compound & space group & method & result \\
\hline
Sc₃Al & #194 & r²SCAN & Sc 3d partial density of states at the Fermi level per eV per Sc atom 1.02; Al 3p partial density of states at the Fermi level per eV per Al atom 0.18 \\
EuPd3Al2 & P6/mmm & r²SCAN & Eu 5d partial density of states at the Fermi level per eV per Eu atom 0.49; Eu 4f partial density of states at the Fermi level per eV per Eu atom 0.75; Pd 4d partial density of states at the Fermi level per eV per Pd atom 0.12; Al 3p partial density of states at the Fermi level per eV per Al atom 0.31 \\
InGa₂Sn₂ & #127 & r²SCAN & In 5s partial density of states at the Fermi level per eV per In atom 0.12; In 5p partial density of states at the Fermi level per eV per In atom 0.43; Ga 4s partial density of states at the Fermi level per eV per Ga atom 0.14; Ga 4p partial density of states at the Fermi level per eV per Ga atom 0.29; Sn 5s partial density of states at the Fermi level per eV per Sn atom 0.095; Sn 5p partial density of states at the Fermi level per eV per Sn atom 0.38 \\
La₆Mg₂₂Al & #225 & r²SCAN & La 5d partial density of states at the Fermi level per eV per La atom 2.02; La 4f partial density of states at the Fermi level per eV per La atom 0.13; Al 3p partial density of states at the Fermi level per eV per Al atom 0.29 \\
SrLaIn₂ & #47 & r²SCAN & Sr 4d partial density of states at the Fermi level per eV per Sr atom 0.25; La 5d partial density of states at the Fermi level per eV per La atom 0.64; La 4f partial density of states at the Fermi level per eV per La atom 0.075; In 5s partial density of states at the Fermi level per eV per In atom 0.034; In 5p partial density of states at the Fermi level per eV per In atom 0.38 \\
Ho₄RhCd & #216 & r²SCAN & Ho 5d partial density of states at the Fermi level per eV per Ho atom 0.93; Rh 4d partial density of states at the Fermi level per eV per Rh atom 0.19; Cd 4d partial density of states at the Fermi level per eV per Cd atom 0.017 \\
Y₄ZrIn₅ & #123 & r²SCAN & Y 4d partial density of states at the Fermi level per eV per Y atom 0.78; Zr 4d partial density of states at the Fermi level per eV per Zr atom 1.26; In 5s partial density of states at the Fermi level per eV per In atom 0.035; In 5p partial density of states at the Fermi level per eV per In atom 0.24 \\
BaPd5Sn3 & Cmcm & r²SCAN & Ba 5d partial density of states at the Fermi level per eV per Ba atom 0.43; Pd 4d partial density of states at the Fermi level per eV per Pd atom 0.22; Sn 5s partial density of states at the Fermi level per eV per Sn atom 0.060; Sn 5p partial density of states at the Fermi level per eV per Sn atom 0.51 \\
VNi12Sn3 & P4/mmm & r²SCAN & V 3d partial density of states at the Fermi level per eV per V atom 0.45; Ni 3d partial density of states at the Fermi level per eV per Ni atom 0.26; Sn 5s partial density of states at the Fermi level per eV per Sn atom 0.004; Sn 5p partial density of states at the Fermi level per eV per Sn atom 0.20 \\
V₁₁Ru & #71 & r²SCAN & V 3d partial density of states at the Fermi level per eV per V atom 1.18; Ru 4d partial density of states at the Fermi level per eV per Ru atom 0.33 \\
Ni₂PdPtGe₂ & #99 & r²SCAN & Ni 3d partial density of states at the Fermi level per eV per Ni atom 0.19; Pd 4d partial density of states at the Fermi level per eV per Pd atom 0.11; Pt 5d partial density of states at the Fermi level per eV per Pt atom 0.084; Ge 4s partial density of states at the Fermi level per eV per Ge atom 0.038; Ge 4p partial density of states at the Fermi level per eV per Ge atom 0.14 \\
SrCaIr₄ & #216 & r²SCAN & Sr 4d partial density of states at the Fermi level per eV per Sr atom 0.098; Ca 3d partial density of states at the Fermi level per eV per Ca atom 0.074; Ir 5d partial density of states at the Fermi level per eV per Ir atom 0.82 \\
Ni₂Pd₂Pt₅ & #12 & r²SCAN & Ni 3d partial density of states at the Fermi level per eV per Ni atom 0.81; Pd 4d partial density of states at the Fermi level per eV per Pd atom 0.73; Pt 5d partial density of states at the Fermi level per eV per Pt atom 0.83 \\
Ca₂ScPd₃ & #123 & r²SCAN & Ca 3d partial density of states at the Fermi level per eV per Ca atom 0.37; Sc 3d partial density of states at the Fermi level per eV per Sc atom 0.86; Pd 4d partial density of states at the Fermi level per eV per Pd atom 0.14 \\
Y4CNS2 & P-3m1 & r²SCAN & Y 4d partial density of states at the Fermi level per eV per Y atom 0.45; C 2p partial density of states at the Fermi level per eV per C atom 0.033; N 2p partial density of states at the Fermi level per eV per N atom 0.046; S 3p partial density of states at the Fermi level per eV per S atom 0.042 \\
La₄RuAg₂ & #12 & r²SCAN & La 5d partial density of states at the Fermi level per eV per La atom 1.04; La 4f partial density of states at the Fermi level per eV per La atom 0.090; Ru 4d partial density of states at the Fermi level per eV per Ru atom 0.25; Ag 4d partial density of states at the Fermi level per eV per Ag atom 0.038 \\
CrPd₂Pt & #119 & r²SCAN & Cr 3d partial density of states at the Fermi level per eV per Cr atom 1.07; Pd 4d partial density of states at the Fermi level per eV per Pd atom 0.66; Pt 5d partial density of states at the Fermi level per eV per Pt atom 0.84 \\
MgAg₄Ga₄ & #12 & r²SCAN & Ag 4d partial density of states at the Fermi level per eV per Ag atom 0.067; Ga 4s partial density of states at the Fermi level per eV per Ga atom 0.12; Ga 4p partial density of states at the Fermi level per eV per Ga atom 0.41 \\
LuFe4Ge2 & P42/mnm & r²SCAN & Lu 5d partial density of states at the Fermi level per eV per Lu atom 0.36; Lu 4f partial density of states at the Fermi level per eV per Lu atom 0.003; Fe 3d partial density of states at the Fermi level per eV per Fe atom 0.55; Ge 4s partial density of states at the Fermi level per eV per Ge atom 0.021; Ge 4p partial density of states at the Fermi level per eV per Ge atom 0.31 \\
Y₃IrAu₂ & #123 & r²SCAN & Y 4d partial density of states at the Fermi level per eV per Y atom 0.55; Ir 5d partial density of states at the Fermi level per eV per Ir atom 0.65; Au 5d partial density of states at the Fermi level per eV per Au atom 0.082 \\
Mg₂VRh₃ & #123 & r²SCAN & V 3d partial density of states at the Fermi level per eV per V atom 1.49; Rh 4d partial density of states at the Fermi level per eV per Rh atom 0.60 \\
Mg₅In₂Si₂ & #64 & r²SCAN & In 5s partial density of states at the Fermi level per eV per In atom 0.096; In 5p partial density of states at the Fermi level per eV per In atom 0.53; Si 3p partial density of states at the Fermi level per eV per Si atom 0.30 \\
SrRhAuGa2 & P4/nmm & r²SCAN & Sr 4d partial density of states at the Fermi level per eV per Sr atom 0.35; Rh 4d partial density of states at the Fermi level per eV per Rh atom 0.29; Au 5d partial density of states at the Fermi level per eV per Au atom 0.13; Ga 4s partial density of states at the Fermi level per eV per Ga atom 0.059; Ga 4p partial density of states at the Fermi level per eV per Ga atom 0.52 \\
CrSeS & R3m & r²SCAN+rVV10 & Cr 3d partial density of states at the Fermi level per eV per Cr atom 0.61; Se 4p partial density of states at the Fermi level per eV per Se atom 0.54; S 3p partial density of states at the Fermi level per eV per S atom 0.37 \\